Simulation summary

compound	space group	theory	volume [Å³/atom]
zinc orthovanadate	P-1	HISS	12.4